Computed values

Calculations on MoMnN$_{2}$ (P6$_{3}$/mmc, no. 194) with r2SCAN yield a calculated minimum direct band gap of 1.06 eV.

With r2SCAN+rVV10 with HSE06 band edges, we obtain for a missing Al atom in Al$_{3}$InSb$_{4}$ (P$\bar{4}$3m, no. 215) (at the allowed chemical potentials that minimize its formation energy) (remark: further charges may be stable) an energy of defect formation with the Fermi level at the gap centre of 2.04 eV.